When LiSb3O4Br2 in Amm2 is calculated with r2SCAN, the lowest ω_opt(Γ) (< 0 if imaginary) is 61.35 cm-1, the one-third of the trace of the high-frequency dielectric tensor is 5.698 and the polarization-averaged long-wavelength refractive index is 2.387.
We ran r2SCAN+rVV10 on TaNbCo6 in Fm-3m (+3% biaxial strain in the (110) plane) and found that its N(E) within ~0.2 eV of E_F is 0.769 states/eV per atom, its total energy per atom referenced to zero strain is 34.37 meV/atom and its mean biaxial stress (tension positive) is 14.96 GPa.